Simulation summary

| Compound | Case | Functional | Remark | Result |
|---|---|---|---|---|
| Te_Si substitutional impurity at the TiN(001)∥Si(001) interface | sheet concentration of 0.67×10¹⁴ atoms/cm² | r2SCAN | the reference site may not be converged; an idealized interface; this method failed its lab check | impurity energy at the interface relative to the Si interior -2.61 eV |
| nitrogen replacing germanium or silicon at the interface of Si0.5Ge0.5 grown on (001)-oriented germanium | sheet concentration of 1.55×10¹⁴ atoms/cm² | r2SCAN | another sort of site lies lower; the alloy is an ordered stand-in | impurity energy at the interface relative to the Ge interior -0.50 eV |
| P in place of Si at the interface of TiSi(001) on Si(111) | 1.95×10¹⁴ per cm² | HSE06 | the contact is strongly strained; an idealized interface; the same calculation in r2SCAN failed its lab check | impurity energy at the interface relative to the Si interior -1.37 eV; impurity segregation energy (interface minus bulk TiSi) -0.53 eV; partitioning energy (bulk TiSi minus bulk Si) -0.84 eV |
| interfacial carbon impurity on silicon lattice sites, Y3Si5(0001) on Si(111) | sheet concentration of 0.65×10¹⁴ atoms/cm² | r2SCAN | another sort of site lies lower; an idealized interface; this method failed its lab check | impurity energy at the interface relative to the Si interior -0.06 eV; impurity segregation energy (interface minus bulk Y3Si5) -0.63 eV; n-SBH shift relative to the undoped interface 0.01 eV |
| AlN/GaN(0001) heterojunction with an interfacial Cl interstitial | sheet concentration of 2.85×10¹⁴ atoms/cm² | HSE06 | - | impurity segregation energy (interface minus bulk GaN) -0.21 eV; impurity segregation energy (interface minus bulk AlN) -0.39 eV; impurity energy difference (AlN bulk minus GaN bulk) 0.18 eV |
| interfacial phosphorus impurity on silicon lattice sites, Er3Si5(0001) on Si(111) | sheet concentration of 1.3×10¹⁴ atoms/cm² | r2SCAN | a lone dopant may differ; an idealized interface; this method failed its lab check | impurity energy at the interface relative to the Si interior -0.80 eV; impurity segregation energy (interface minus bulk Er3Si5) 0.05 eV; partitioning energy (bulk Er3Si5 minus bulk Si) -0.85 eV; n-SBH shift relative to the undoped interface 0.01 eV |
| interfacial aluminum impurity on germanium lattice sites, NiGe(010) on Ge(001) | sheet concentration of 1.55×10¹⁴ atoms/cm² | HSE06 | a lone dopant may differ; an idealized interface; the same calculation in r2SCAN failed its lab check | impurity energy at the interface relative to the Ge interior -1.28 eV; impurity segregation energy (interface minus bulk NiGe) -0.23 eV; partitioning energy (bulk NiGe minus bulk Ge) -1.05 eV |
| Sc substituting for Ni at the NiSi2(001)/Si(001) interface | sheet concentration of 1.69×10¹⁴ atoms/cm² | HSE06 | another sort of site lies lower; a lone dopant may differ; an idealized interface; the same calculation in r2SCAN failed its lab check | impurity segregation energy (interface minus bulk NiSi2) -1.95 eV |